Calculated properties

## isolated Ta center in HfO₂:Ta for Δμ(O) = −1 eV
VASP (PBEsol, Makov-Payne) results
remark: Fermi level 2 eV below the conduction edge
formation energy: 0.453 eV

## three-coordinated O vacancy next to the Sr dopant in ZrO₂ (Δμ(O) = −4.5 eV)
VASP (PBEsol, Makov-Payne) results
remark: Fermi level 2 eV below the conduction edge
formation energy: 2.12 eV